First-principles data

When As1 In3 P1 Sb1 (11$\bar{2}$0) (space group P3m1, no. 156) (t$_{film}$ = 8.7 Å) is calculated with PBE, the ionization energy is 4.73 eV.

When a neutral Sc vacancy (site 1 of 3) in YSc2N3 (space group C2/m) (24-atom cell, from the pure elements) is calculated with LDA (remark: doubtful: it includes the strain energy of another functional's geometry), the formation energy is 10.68 eV.

When As$_\text{Si}$ (next to 1 Ge, 4 Si, 3 V and 2 W) in Ge2 Si6 V1 W3 (space group C2/m, no. 12) (substitution level 1/18) is calculated with PBEsol, the density of states within about 0.4 eV of the Fermi level is 0.246 states/eV per atom.

We ran PBEsol on a (11$\bar{2}$0)-cut slab of indium mononitride (InN) (approximately 7 Å thick, with Al on the outermost In sites) and found that its ionization energy is 5.54 eV.